Calculated properties

A nearest-neighbor Sn_Ga–Fe_Ga pair in gallium mononitride (charge 0, spin 2, about Cs symmetry, nucleus: Ga with 4 N at 1.92 to 1.96 Å, 3.08 Å from the atom with the most spin, mean of 2 alike) was studied in r²SCAN on HSE06 geometries, where its quadrupole coupling eQVzz/h of ⁶⁹Ga equals -6.82 MHz and its net spin on the atom (in its Voronoi cell) equals 0.006 electrons.

A nearest-neighbor V_O–Li_Ga pair in monoclinic gallia (charge +1, spin 1/2, on the Ga site with 4 O at a mean 1.84 Å and the O site with 3 Ga at a mean 1.91 Å, about C1 symmetry, nucleus: Ga with 4 O at 1.83 to 1.86 Å, 3.34 Å from the atom with the most spin) was studied in DFT-HSE06, where its quadrupole coupling eQVzz/h of ⁶⁹Ga equals 17.2 MHz, its field-gradient asymmetry η equals 0.80, its net spin on the atom (in its Voronoi cell) equals -0.002 electrons, its net s spin on the atom (in its PAW sphere) equals -0.001 electrons, its net p spin on the atom (in its PAW sphere) equals -0.002 electrons and its net d spin on the atom (in its PAW sphere) equals 0.001 electrons.